Calculated properties

Compound; Space group; Case; Method; Remark; avg. 1NN radial relaxation around the defect (+ outward, − inward) [Å]; Greatest distance moved by any host atom [Å]
Zr5Pb3Sb; P6_3/mcm; neutral V_Zr (7-fold site), 36-atom supercell; DFT-r2SCAN; -; -0.088; 0.157
Sc4RuInGa2; R-3m; neutral V_Ga, 32-atom supercell; DFT-r2SCAN; -; -0.044; 0.232
Li2LaBiSe4; P2/m; neutral V_La, 32-atom supercell; DFT-PBEsol; -; 0.076; 0.151
TiMn2Al; P4/mmm; neutral Al vacancy, 32-atom cell; DFT-r2SCAN; doubtful; -0.019; 0.053
C15 ScIr2; Fd-3m; neutral Ir_Sc, 24-atom supercell; DFT-r2SCAN; -; -0.063; 0.207
Ag4Al3; P1; neutral V_Ag (site 3 of 4), 28-atom supercell; DFT-r2SCAN; -; -0.041; 0.082
GeSi11; Fmm2; neutral V_Si (site 7 of 8), 36-atom supercell; DFT-r2SCAN; -; -0.199; 0.464
Fe13Co3; P4/mmm; neutral Fe_Co (site 1 of 3), 32-atom supercell; DFT-PBEsol; -; 0.003; 0.003